When p-type conduction in In₂Ba₃O₅Se (space group P4/mmm) is calculated with HSE06 + spin-orbit coupling, the maximum power factor divided by relaxation time at 300 K is 4.8 ×10¹⁰ W/(m K² s), the maximum power factor divided by relaxation time at 600 K is 17 ×10¹⁰ W/(m K² s) and the maximum power factor divided by relaxation time at 900 K is 30 ×10¹⁰ W/(m K² s). We ran r2SCAN meta-GGA on Zr₃Y₄O₁₂ (space group P1̄) (T = 600 K) and found that its 50% thermal conductivity accumulation frequency at 100 nm grain size is 79 1/cm and its 90% thermal conductivity accumulation frequency at 100 nm grain size is 236 1/cm.